DFT results

Crystal  Space group  experiment  Theory  Result
Li4NiFe3(PO4)4  Pm  -  r2SCAN+U  calculated E$_{g}$^dir 2.58 eV
CuAu-I ordered GaInAs$_{2}$  -  Ga0.5In0.5As (alloy, F-43m): band gap 0.81 eV  HSE06  calculated E$_{g}$^dir 0.62 eV; volumetric mass density 5.42 g/cm^3; decomposition energy (negative if stable) 22 meV/atom
bismuth titanium oxide Bi$_{2}$TiO$_{5}$  Cmc2$_{1}$  -  r2SCAN  calculated E$_{g}$^dir 3.14 eV
cesium tetraperoxotantalate (Cs$_{3}$Ta(O$_{2}$)$_{4}$)  I-42m  -  HSE06  calculated E$_{g}$^dir 5.49 eV; calculated band gap with SOC 5.30 eV; volumetric mass density 4.98 g/cm^3; decomposition energy (negative if stable) 117 meV/atom
B1 magnesium sulfide  -  -  r2SCAN  calculated E$_{g}$^dir 4.66 eV
InGeO$_{3}$  C2/m  -  HSE06  calculated E$_{g}$^dir 4.19 eV; calculated band gap with SOC 4.05 eV
strontium bismuth oxide Sr$_{2}$Bi$_{2}$O$_{5}$  P2$_{1}$/m  Sr2Bi2O5 (phase not stated): density 6.628 g/cm³ (from XRD lattice parameters)  r2SCANh  calculated E$_{g}$^dir 3.35 eV; calculated band gap with SOC 3.24 eV; volumetric mass density 6.59 g/cm^3; decomposition energy (negative if stable) -26 meV/atom
Cu2BeGeSe4  I-42m  -  HSE06  calculated E$_{g}$^dir 0.78 eV
calcium hafnium oxide Ca$_{2}$Hf$_{7}$O$_{16}$  R-3  density 8.346 g/cm³ (powder)  HSE06  calculated E$_{g}$^dir 6.03 eV; volumetric mass density 8.63 g/cm^3; decomposition energy (negative if stable) -1 meV/atom
Bi$_{2}$Sr$_{3}$Te$_{2}$S$_{4}$  R-3m  -  HSE06  calculated E$_{g}$^dir 1.56 eV
TaMnLaCaO$_{6}$  Pc  -  r2SCAN  calculated E$_{g}$^dir 2.30 eV
SnZrSrBaO$_{6}$  F-43m  -  HSE06  calculated E$_{g}$^dir 6.11 eV; calculated band gap with SOC 6.11 eV